[PBEsol] TiSiO4 (titanium orthosilicate) in F-43m: cell volume per atom = 20.6 A^3/atom
[PBE] Co1 Ni1 Pt6 Si8 in Cm, (001) biaxial strain, ε = +1%: cell volume per atom = 14.7 A^3/atom